Simulation summary

Calculations on silver on the copper site in CuAu-ordered copper indium disulfide (space group P-4m2) (12.5% Ag) with r2SCAN yield a computed widest DOS gap near the Fermi level E_F of 0.310 eV and a computed HOMO-LUMO energy gap ΔE_HL of 0.310 eV. Experimentally, undoped CuInS2 (chalcopyrite, I-42d) has a band gap of 1.5 eV (298 K). Calculations on Ca substituting for Mg in MgY3O (space group R-3m) (1 in 7) with r2SCAN yield a ΔE_sub of 1.9 eV. Calculations on MoW₂Mn₆Si₃ (space group C2/m) with PBEsol yield a heat of formation of -0.3 eV per atom. With HSE06, we obtain for AgCu₅ (space group Amm2) (remark: doubtful: it includes the strain energy of another functional's geometry) a heat of formation of 0.1 eV per atom. With HISS, we obtain for a 2D sheet of TaMo₃ReS₁₀ a computed widest DOS gap near the Fermi level E_F of 1.296 eV and a computed HOMO-LUMO energy gap ΔE_HL of 1.296 eV. With LDA, we obtain for Fe₃Pt₂Ni₂ (space group P-1) a total magnetic moment per atom of 1.4 μ_B/atom. With r2SCAN+rVV10+SOC, we obtain for bismuth on the scandium site (next to 3 Ge, 10 Sc and 2 Te) in Sc₁₀Ge₃Te₃ (space group P-62m) (1 in 20) a density of states N(E) averaged over approximately E_F ± 0.4 eV of 0.749 states/eV per atom. With r2SCAN, we obtain for Cd substituting for In (4-fold site) in Au2CuIn2Sn (space group P-4m2) (1 in 8) a density of states N(E) averaged over approximately E_F ± 0.4 eV of 0.353 states/eV per atom. Calculations on Hf4MoWPb2 (space group P4/mmm) with PET-OMat-S (machine-learned potential) (remark: doubtful: it relaxed to a cell whose proportions differ from the given one's by over 8%) yield an average volume per atom of 21 Å³ per atom. With r2SCAN, we obtain for the (11-20) Co₂MoSi₃ surface (space group R3m) (3.8 Å film) (remark: doubtful: it includes the strain energy of another functional's geometry) a γ_surf of 2.3 J m⁻². Calculations on mercury on the cadmium site (site 4 of 7) in Cd₇S₆Se (space group P1) (1 in 14) with r2SCAN yield a ΔE_sub of 1.2 eV. Calculations on the (001) dicalcium nitride hydride surface (space group Fd-3m) (12.5 Å film) with HSE12s yield an ionization potential of 3.5 eV.